{"compound": "tetragonal PbAl₂Te₄", "space_group": "I4̄", "method": "r²SCAN+rVV10", "mean atomic volume [Å3/atom]": 33.5}
{"compound": "CoWCl7", "space_group": "P42/mmc", "method": "r²SCAN+rVV10", "density ρ [g/cm³]": 3.42, "E_hull (compound itself excluded from the hull) [meV/atom]": 57, "atomisation energy per atom [eV/atom]": 3.55}